Calculated properties

At the harmonic transition-state theory on optB88-vdW//rev-vdW-DF2 level, Mo(PF2)2(PF3)* → Mo(PF2)(PF3)* + PF2* on Mo(110) (remark: the same calculation in rev-vdW-DF2 missed its lab check on barriers; further bonds break past the saddle) shows a log10 of the site-normalized backward rate constant in s⁻¹ at unit coverages, 300 °C of 6.7.
According to harmonic transition-state theory on RPBE//rev-vdW-DF2, Cl loss from SiClI2* to give SiI2* and Cl* on Si-terminated C49-TiSi2(021) (a axis shortest, b axis longest) (remark: an adsorbate has partly split; the barrier may be far too high, as the path may not begin at the reactant's lowest pose) has a log10 of the site-normalized backward rate constant in s⁻¹ at unit coverages, 300 °C of 3.5.
At the harmonic transition-state theory on r2SCAN+rVV10//rev-vdW-DF2 level, the decomposition of the SiH adsorbate to H and Si adatoms on ruthenium (10-15) (remark: the same calculation in rev-vdW-DF2 missed its lab check on barriers) shows a log10 of the site-normalized backward rate constant in s⁻¹ at unit coverages, 300 °C of 9.2.
According to harmonic transition-state theory on rev-vdW-DF2, SiF4* → SiF3* + F* on Si-terminated tetragonal MoSi2(112) with 14.5 F/nm² preadsorbed (1.24 nm² surface supercell) (remark: this method missed its lab check on clean surfaces' barriers; the surface itself rearranges; the layer rearranges into a higher form than its reference, and a lower one may exist; an adsorbed state may be short-lived; the layer has a lower arrangement that the search missed; counts from the reactant's rearranged layer; the top may be too high, as its layer is in a higher form than the reactant's; may include a further rebuilding of the surface; only an estimate, as no saddle converged) has a log10 of the site-normalized backward rate constant in s⁻¹ at unit coverages, 300 °C of -7.9.